Calculated properties

At the r2SCAN level, the 96 O atoms in amorphous InGaZnO4 cooled from the melt at 270 K/ps (pristine, quenched model 6) (remark: not checked against measurements; a learned potential made the glass) shows a mean initial-state O 1s binding-energy shift (of the 7 bonded to 2 In and 2 Zn, relative to the mean of all) of -0.22 eV, a mean initial-state O 1s binding-energy shift (of the 4 bonded to 3 In and 1 Ga, relative to the mean of all) of 0.42 eV, a mean initial-state O 1s binding-energy shift (of the 7 bonded to 3 In and 1 Zn, relative to the mean of all) of -0.01 eV, a mean initial-state O 1s binding-energy shift (of the 9 bonded to 1 In and 2 Ga, relative to the mean of all) of 0.20 eV, a mean initial-state O 1s binding-energy shift (of the 5 bonded to 1 In, 2 Ga and 1 Zn, relative to the mean of all) of 0.36 eV and a mean initial-state O 1s binding-energy shift (of the 9 bonded to 1 In, 1 Ga and 1 Zn, relative to the mean of all) of -0.19 eV.